Crystal; Space group; System; Method; Remark; Result
amorphous 1:3:6 indium-gallium-zinc oxide; -; "In atom (bonded to 5 O; 3.65 Å from the defect) at an O vacancy with one H 2.9 Å away (charge -1; as H on metal; the missing O was bonded to 1 Ga and 2 Zn; the metals nearest to the vacant site are Ga at 1.5 Å, Zn at 1.7 Å, Zn at 1.8 Å, Zn at 2.7 Å and Ga at 3.3 Å)"; DFT-r2SCAN; "not checked against measurements; a learned potential made the glass; metals trap two of the electrons, and in HSE06 such forms are almost never as stable as charge +1; without the cell's charged background, about 0.2 eV higher per unit of positive charge; with the core hole its sign may differ"; "initial-state indium 1s core-electron binding energy minus its mean value in the film without defects 0.03 eV; change in the atom's initial-state In 1s binding energy on introducing the defect -0.19 eV"
a-In-Ga-O (cation ratio In:Ga = 1:5); -; O atom (neighbours Ga at 1.88 Å (which has 5 O), Ga at 1.91 Å (5 O), Ga at 1.95 Å (5 O)), defect-free, melt-quenched sample 2, broadened by 1 eV, energy scale aligned to the experimental peak of ZnO; LAK with a full core hole on r²SCAN geometries; "not checked against measurements; a learned potential made the glass"; "oxygen K-edge photoabsorption cross section at peak 1 of 4 1.59 Mb; oxygen K-edge photoabsorption cross section at peak 2 of 4 0.62 Mb; peak absorption cross section σ_peak at the oxygen K edge (3rd peak out of 4) 0.78 Mb; photoabsorption cross-section σ at O K-edge peak 4 of 4 0.48 Mb"
scission of surface-bound HCOOH into surface-bound HCO and OH on Ru(0001) predosed with Cl to 5.9 atoms/nm²; -; periodic surface cell of 1.02 square nanometres; harmonic transition-state theory on r²SCAN+rVV10//rev-vdW-DF2; "the same calculation in rev-vdW-DF2 missed its lab check on clean surfaces' barriers; the barrier may be too high, as the path starts above the reactants' lowest state"; "200 °C forward rate constant, log10(k/s⁻¹) 2.5; 300 °C forward rate constant, log10(k/s⁻¹) 4.2; 400 °C forward rate constant, log10(k/s⁻¹) 5.4; common logarithm of the rate constant of the back reaction in s⁻¹ per site, at 300 °C and unit coverages 5.4"
single adatom of W on Cu(100) with one quarter of its top-layer sites taken by Ni; -; -; transition-state theory on PBEsol with r²SCAN+rVV10's prefactor; "not checked against measurements; functionals disagree on its spin; the added element's arrangement is assumed"; "single-path hopping rate in the most favorable direction at 25 °C 3.7e-12 s⁻¹; single-path hopping rate in the most favorable direction at 100 °C 2.5e-07 s⁻¹; single-path hopping rate in the most favorable direction at 250 °C 0.079 s⁻¹; single-path hopping rate in the most favorable direction at 400 °C 89 s⁻¹"
a rearranged form of fluorinated monoclinic HfO2(-111), with F, after adsorbing 1.5 HF per nm²; -; 1.31 nm² cell; r²SCAN+rVV10; "a rebuilt layer, which a real surface needn't reach; from a provisional projection"; "mean pre-modification ICOHP of the unbroken back bonds to Hf for a lifted surface O atom that binds 2 added H -6.22 eV; average ICOHP of the intact O–Hf back bonds after modification for a lifted surface O atom bonded to 2 added H -3.75 eV"
heavily Cd-doped 4H-SiC (P6_3mc) with 2.78% substitution on the C sublattice (1.3×10²¹ cm⁻³); -; ordered array of neutral impurities on hexagonal (h) sites, 4 nearest-neighbor Si, pure host's r2SCAN lattice, local symmetry 3m, spin-orbit coupling neglected; HSE06 on r²SCAN geometries; "not checked against measurements; another form is close in energy, and other methods may prefer it"; "relative valence-band velocity after folding correction, at a hole filling of one per dopant 0.91; fraction of spectral weight preserved in the unfolded valence band at the energy that one hole per impurity atom would reach 77 %; Cd share of the valence band at the Fermi level for one hole per dopant 0.3 %; share of the band on the replaced atom before doping, valence band, at the level that one hole per dopant would reach 2.1 %"
hydroxyl-covered anatase TiO2(001) with a terminal OH density of 4.7 × 10¹⁴ cm⁻²; -; "Cl atom (in ClHOTi; bonded to Ti) of the adsorbed product of the step (O)2TiCl2* + H2O → (O)2TiCl(OH)* + HCl (earlier: TiCl4 binds at O-H and loses Cl as HCl, then the grafted group loses Cl as HCl to another O-H), coverage = 0.78/nm2"; r²SCAN ΔSCF on r²SCAN+rVV10 geometries; "not checked against measurements; the real surface's full reconstruction is left out; the product may have lower forms"; "EB(Cl 2p3/2) − EB(Cl 2p3/2, Cl bonded to Ti in TiCl4 gas) -1.82 eV; initial-state contribution to the Cl 2p3/2 core-level shift relative to Cl bonded to Ti in gas-phase TiCl4 -0.88 eV; final-state contribution to the Cl 2p3/2 core-level shift relative to Cl bonded to Ti in gas-phase TiCl4 -0.94 eV"
monoclinic zirconia; -; Si substitutional on Zr complexed with a C substitutional on O, charge +3, spin 1/2, on the O site with 3 Zr at a mean 2.09 Å, about C1 symmetry, nucleus: Zr with 6 O at 2.02 to 2.26 Å and 1 C at 2.73 Å, 2.73 Å from the atom with the most spin; PBEsol on HSE06 geometries; -; "⁹¹Zr quadrupole coupling constant CQ 51.8 MHz; spin density integrated over the atom's Voronoi cell 0.097 electrons"
reaction Ni(iPr-dad)* → Ni(CH3CH(CH2)NCHCHNCH(CH3)CH3)* + H* on Al-terminated NiAl(100); -; iPr-dad: 1,4-diisopropyl-1,4-diazabutadiene; rev-vdW-DF2; -; "d(C–H) at the transition state for the bond being cleaved 1.52 Å; ν_imag of the transition state (magnitude, slab frozen) 1363 cm-1; net Bader charge on the adsorbate in the activated complex -3.08 e; ZPE correction to Ea,fwd -0.19 eV"
P21/c Hf0.5Zr0.5O2 with 18.8% of the cations replaced by Cr, charge-balanced by O vacancies at 4.69% site concentration; -; unstressed, disorder represented by a single Hf13Zr13Cr6O61 quasirandom cell; DFT-PBEsol; not checked against measurements; "smallest pseudocubic lattice constant 5.091 Å; intermediate axis length of the pseudocubic unit cell 5.099 Å; longest pseudocubic lattice parameter 5.258 Å"
the aqueous cleavage of the Si-C bond of Si(OH)2-CH2 in the ring Si(OH)2CH2(SiH2CH2) (a cluster model of SiC or SiCO) by OH⁻; -; 3 further explicit waters, etchant at 1 mol/L, associative path; DLPNO-CCSD(T)/CBS//B3LYP-D4 plus ωB97M-V/SMD solvation; this method missed its lab check; "G(reactant complex) − G(separated reactants) at 25 °C -2.8 kJ/mol; ΔG‡(TS1) vs. separated reactants (Si–O formation, 25 °C) 47.8 kJ/mol; relative Gibbs energy of the intermediate adduct (25 °C, separated reactants taken as zero) 24.8 kJ/mol; Gibbs free energy of TS2 (Si–C bond cleavage with H transfer) relative to the separated reactants at 25 °C 39.8 kJ/mol; Gibbs free energy of the product complex relative to the separated reactants at 25 °C -167.6 kJ/mol"
gas-phase Rh(C2H4)2(acac) + SiH2Cl2 oxidative addition yielding RhH(SiHCl2)(C2H4)2(acac); -; acac: acetylacetonate; transition-state theory with Eckart tunneling on ωB97M-V//ωB97X-D3(BJ); "this method missed its lab check on rates; may be far slower at low pressure"; "log₁₀[k∞(100 °C)/(cm³ molec⁻¹ s⁻¹)] -17.1; log₁₀[k∞(200 °C)/(cm³ molec⁻¹ s⁻¹)] -16.7; log₁₀[k∞(300 °C)/(cm³ molec⁻¹ s⁻¹)] -16.5; log₁₀[k∞(400 °C)/(cm³ molec⁻¹ s⁻¹)] -16.3"
Co_Mo+O_S complex, two substituents on neighbouring sites, in isolated free-standing monolayer 2H-MoS2; -; -; rev-vdW-DF2; "a lower bound, as the guest's own compounds aren't counted; not checked against measurements"; "neutral defect formation energy under Mo-rich conditions, with Co referenced to hcp Co and O to O2 gas 0.99 eV; neutral defect formation energy under S-rich conditions, with Co referenced to hcp Co and O to O2 gas -0.35 eV"
Mo(110)-(2×1)-O with O in threefold hollows at half-monolayer coverage; -; "band of the rock of CH3 bonded to Si (the highest in wavenumber of 3 such; 3 modes per cell) at the reacting site after the step SiMe3(NMe2) → SiMe3* + NMe2*, slab model with a cell area of 1.1 nm²"; DFT-PBEsol; "such values missed their lab check in r2SCAN+rVV10; the product may have lower forms"; ω_harm (intensity-weighted mean) 815 cm-1
Zn migration along the Ti-terminated Rh(111)/TiN(111) coincidence interface; -; 16:13 surface unit cells, twist angle 13.9°, in-plane strain in TiN of -0.4% and -0.4%; DFT-PBEsol; "the same calculation in r2SCAN missed its lab check; an idealized interface; metastable, as the host can rebuild around the defect"; segregation energy relative to the most stable site in bulk Rh (negative = favourable) -0.16 eV
one F atom replacing one O atom in a-InGaZnO4 cooled at a rate of 3 K ps⁻¹; -; mean across sites; HSE06 (relaxed in HSE06); "a learned potential made the glass; not checked against measurements; a lower hop is often missed; one hop doesn't show how mobile it is"; minimum single-hop activation energy for F migration, q = +1 1.63 eV
Σ59 (553)[1-10] symmetric tilt grain boundary in rock-salt TiN; -; -; DFT-PBEsol; not checked against measurements; excess energy of the grain boundary per unit area 2.539 J/m²
polar orthorhombic (Pca21) HfO2 with Er on 6.25% of the cation sites and compensating vacancies on 1.56% of the O sites; -; uniform switching through the tetragonal structure, (111) film, ε_biax = -2%, one quasirandom Hf30Er2O63 cell; DFT (LDA); not checked against measurements; "barrier height for polarization switching 50.8 meV per formula unit; energy of the switched state referenced to the as-built state, dopants staying on the same sites 16.4 meV per formula unit; c-axis spontaneous polarization, half the polarization change on switching 54.8 μC cm⁻²"
rutile tin dioxide; -; Sb substitutional on Sn complexed with a Ga substitutional on Sn, charge +1, spin 1/2, about Cs symmetry, nucleus: Sn with 6 O at 2.03 to 2.21 Å, 2.21 Å from the atom with the most spin; DD-PBE0 on HSE06 geometries; the isotropic part lacks core polarization; "isotropic ¹¹⁹Sn hyperfine coupling constant A_iso 96.6 MHz; axial component b of the tin-119 hyperfine tensor (A∥ = A_iso + 2b) 5.86 MHz"
B3 aluminum phosphide; -; Zn in an interstitial position, N_defect = 1e20 cm^-3, charge state +2, free-carrier scattering omitted; PBEsol (partly with r²SCAN force constants) + T-matrix and Boltzmann transport; "the same calculation in r2SCAN missed its lab check on dopants that give free carriers; the defect's scattering is probably a little low"; "average rate of phonon scattering by defects at 1 THz from bond-stiffness changes alone 0.017 ns⁻¹; average rate of phonon scattering by defects at 1.5 THz from bond-stiffness changes alone 0.14 ns⁻¹; average rate of phonon scattering by defects at 2 THz from bond-stiffness changes alone 0.81 ns⁻¹; average rate of phonon scattering by defects at 3 THz from bond-stiffness changes alone 33 ns⁻¹; average rate of phonon scattering by defects at 4 THz from bond-stiffness changes alone 77 ns⁻¹; average rate of phonon scattering by defects at 6 THz from bond-stiffness changes alone 120 ns⁻¹"
sinoite (disilicon dinitride oxide); -; Ti substitutional on Si, total magnetic moment 2 μB for q = -2 and 1 μB for q = -3, metastable configuration at q = -2; HISS; "one charge is never the lowest (negative U); such values missed their lab check"; "Franck–Condon relaxation energy in charge state -2 after a vertical transition from charge state -3 1.22 eV; HR factor, q = -2, starting at the q = -3 geometry 21; ħΩ (charge -2, -2/-3 configuration coordinate) 52 meV; Franck–Condon relaxation energy in charge state -3 after a vertical transition from charge state -2 1.37 eV; HR factor, q = -3, starting at the q = -2 geometry 21; ħΩ (charge -3, -2/-3 configuration coordinate) 60 meV"
second intermediate in the aqueous oxidation of the Si-Si bond of SiH2(SiH3)-SiH3 (a cluster model of silicon) by HO2⁻; -; "no further explicit waters, etchant at 1 mol/L, multistep oxidation; at this point: adduct"; B3LYP-D4/C-PCM; -; "length of the Si–Si bond to the leaving group 2.347 Å; internuclear separation R(Si–O) of the new bond 1.881 Å; bond angle between the newly attached and departing groups 96 deg"
single O2 molecule + free-standing monolayer h-BN with a 4-atom pore (an N and its three first neighbours missing) and 6 rim atoms each terminated by one H; -; -; transition-state theory on rev-vdW-DF2 on r²SCAN+rVV10 geometries; "not checked against measurements; rough, by a factor of ten or more; no tunnelling"; "log₁₀ of the per-pore translocation rate in s⁻¹ from gas at 25 °C and 1 bar -10.6; log₁₀ of the per-pore translocation rate in s⁻¹ from gas at 400 °C and 1 bar -1.9"
the gas-phase dissociative electron attachment e⁻ + TaCl4(OSiH3) → TaCl4 + SiH3O⁻; -; -; CCSD(T)//ωB97X-D3(BJ); not checked against measurements; Eth (thermochemical, 0 K) 1.56 eV
Ir(111), with a quarter layer of O in fcc hollows (2×2); -; recoil ejection of IrO from the surface, outward normal recoil on the IrO moiety as a whole, bridging ligands shared with neighbours included, surface coordination 9 Ir-Ir/2 O-Ir, Ir 1.22 Å down from the highest atom, 1.02 nm² surface cell, 0 K, 9.908 eV, one trajectory; r²SCAN molecular dynamics; -; "kinetic energy of the IrO centre-of-mass motion normal to the surface after 202.57 fs 0.95 eV; kinetic energy of the IrO centre-of-mass motion normal to the surface after 258.25 fs 0.80 eV"
ZB AlN containing 25% beryllium and 25% titanium (cation basis); -; unstressed, disorder represented by a single Al24Be12Ti12N48 quasirandom cell; HSE06 on r²SCAN+rVV10 geometries; this method missed its lab check; computed bandgap energy (counting any defect levels) 2.74 eV
a-In-Zn-O (cation ratio In:Zn = 2:1); -; "O atom (bonded to 2 In and 2 Zn; to 1 In and 2 Zn without the defect; 3.53 Å from the defect) at an O vacancy holding one H (charge +1; as H on metal; the missing O was bonded to 2 In and 1 Zn; nearest metals Zn at 1.8 Å, In at 2.1 Å, In at 2.6 Å, In at 3.7 Å and Zn at 3.8 Å)"; DFT-r2SCAN; "not checked against measurements; a learned potential made the glass; includes a lasting rearrangement of the glass; without the cell's charged background, about 0.2 eV higher per unit of positive charge; with the core hole its sign may differ"; "initial-state oxygen 1s core-electron binding energy minus its mean value in the film without defects 0.23 eV; change in the atom's initial-state O 1s binding energy on introducing the defect 0.48 eV"
rhombohedral GeTe (germanium telluride); R3m; polar rhombohedral structure, in compression along [2-1-10], other stresses relaxed; DFT-r2SCAN; past the first instability in r2SCAN; "dilatation ΔV/V0 at an applied compressive strain of 14% 0.4 %; dilatation ΔV/V0 at an applied compressive strain of 16% -0.5 %; dilatation ΔV/V0 at an applied compressive strain of 18% -1.7 %; dilatation ΔV/V0 at an applied compressive strain of 19% -2.4 %; dilatation ΔV/V0 at an applied compressive strain of 19.5% -3.1 %; dilatation ΔV/V0 at an applied compressive strain of 20% -4.2 %"
wurtzite GaN; P63mc; As on N's site next to Fe on Ga's site, charge +1, spin 2, about C3v symmetry, nucleus: Ga with 4 N at 1.94 to 1.95 Å, 3.25 Å from the atom with the most spin, mean of 6 alike; DFT-HSE06; may be spin-contaminated; "⁶⁹Ga nuclear quadrupole coupling eQV_zz/h -5.72 MHz; nuclear quadrupole coupling asymmetry η 0.65; spin density integrated over the atom's Voronoi cell 0.010 electrons; spin-up minus spin-down s occupation in the atom's PAW sphere 0.002 electrons; p contribution to the site's PAW-sphere spin magnetisation 0.006 electrons; d contribution to the site's PAW-sphere spin magnetisation 0.004 electrons"
β-Si3N4(0001) with 6.0 NH2/nm² and 6.0 NH/nm²; -; "band of the antisymmetric Si-Cl stretch of Cl bonded to Si (mixed with the symmetric Si-N stretch of NH bonded to two Si; 2 modes per cell) at the reacting site after the step N-H* + SiCl4 → N-SiCl3* + HCl, slab model with a cell area of 1.5 nm²"; DFT-PBEsol; "not checked against measurements; the product may have lower forms; less sure, as it couples to atoms that were held"; IR band intensity per simulation cell (electric field along the surface normal) 3.1 km/mol
polar Pca2₁ phase of ZrO2 with 6.25 cat.% V and N on 3.12% of anion sites; -; zero stress, one Zr30V2O62N2 SQS supercell, coherent switching path through the t-phase; HSE06 on r²SCAN+rVV10 geometries; not checked against measurements; barrier height for polarization switching 50.2 meV per formula unit
extra O atom at an interstitial site near the amorphous Al2O3/amorphous In3GaZn2O8 interface; -; d = 6.2 Å from interface 2 (a-In3GaZn2O8 side), In_1O_2 neighbour shell at q = +2, In_2Zn_1 at q = -2; DFT-r2SCAN; "one site in one model; the glass itself may hold the carrier; the defect moves or rebonds away from this site; not converged with the cell's size; its depth differs with its charge; the same calculation in HSE06 missed its lab check"; Et − Ev (0/-2), a-In3GaZn2O8 0.73 eV